Computed values

According to rev-vdW-DF2 with spin-orbit coupling, a 4-layer stack of InSe in AbbA BccB CbbC BccB stacking (sites lettered from the bottom, anions in capitals) (remark: not checked against measurements) has a layer 1 character of the conduction-band minimum (bottom layer = 1) of 23 %, a layer 2 character of the conduction-band minimum (bottom layer = 1) of 28 %, a layer 3 character of the conduction-band minimum (bottom layer = 1) of 27 % and a layer 4 character of the conduction-band minimum (bottom layer = 1) of 23 %.
According to r²SCAN+rVV10, few-layer WSe2 (N = 4, stacking order AbA BcB CbC AcA) (atomic planes listed from the bottom, A/B/C for anions and a/b/c for cations) (remark: not checked against measurements) has a layer 1 character of the conduction-band minimum (bottom layer = 1) of 16 %, a layer 2 character of the conduction-band minimum (bottom layer = 1) of 34 %, a layer 3 character of the conduction-band minimum (bottom layer = 1) of 34 % and a layer 4 character of the conduction-band minimum (bottom layer = 1) of 16 %.